Simulation summary

## LuNi4Sn [F-43m]
rMS-RPBEl results
density of states within about 0.2 eV of the Fermi level: 0.796 states/eV per atom

## TiAs [P63/mmc], pressurized to 5 GPa
r2SCAN-L results
calculated band gap: 0.0 eV

## KLiCdS2 [P3m1]
PET-MAD-S 1.6 (machine-learned potential) results
bulk modulus: 37 GPa

## Mg4Pt3AuGa2 [C2], +2% equibiaxial strain in (001)
PBEsol results
density of states within about 0.2 eV of the Fermi level: 0.308 states/eV per atom
energy relative to the unstrained cell: 7.225 meV/atom
mean in-plane stress, positive in tension: 3.284 GPa

## rhombohedral LaGaO3 [R-3c], -2% uniaxial strain along [0001]
r2SCAN results
lattice constant a: 5.566 Å
lattice constant c: 13.09 Å
density: 7.281 g/cm³
mean distance to the nearest neighbour: 2.065 Å
shortest distance from Ga to its first shell of neighbours: 1.975 Å
longest distance from Ga to its first shell of neighbours: 1.975 Å
measured: unstrained LaGaO3 (high-temperature, LaAlO3 type, R-3c): a = 5.579, c = 13.54 Å (high-temperature phase, hexagonal axes); unstrained LaGaO3 (perovskite, Pnma): density 7.208 g/cm³ (from unit-cell volume)

## Cs2TlCl3 [Immm], -1.5% equibiaxial strain in (001)
r2SCAN results
lowest optical phonon at the zone centre (negative if imaginary): -39.65 cm⁻¹

## Ga2Al5As7 [R3m]
PBEsol results
volume: 23 Å³/atom

## LiCdAs [P63mc]
PBEsol results
bulk modulus: 51 GPa

## ZrNiCuAl [P-6m2]
PBEsol results
elastic constant C33: 255.8 GPa
elastic constant C44: 59.25 GPa
Poisson's ratio (Hill average): 0.299
longitudinal speed of sound in a polycrystal: 5.987 km/s
transverse speed of sound in a polycrystal: 3.205 km/s
elastic Debye temperature: 435.7 K

## AlB2P2As [Imm2], -0.5% biaxial strain in the (100) plane
r2SCAN results
remark: without LO-TO splitting
top optical phonon: 718 cm-1

## InGa2Al3As6 [P3m1]
r2SCAN results
remark: doubtful
static permittivity: 12

## Rb2RuClBr5 [I4mm]
vdW-DF2 results
volume: 32 Å³/atom